Calculated properties

| formula | space group | functional | remark | energy of mixing ΔE_mix (reference states: Ba₅SnS₆ and Sr₅SnS₆, both in space group C2/m) [meV atom⁻¹] |
|---|---|---|---|---|
| Ba₂Sr₃SnS₆ | C2, No. 5 | PBE0 | doubtful: it includes the strain energy of another functional's geometry | 8.831 |
| Ba₃Sr₂SnS₆ | C2, No. 5 | SOGGA | - | 7.550 |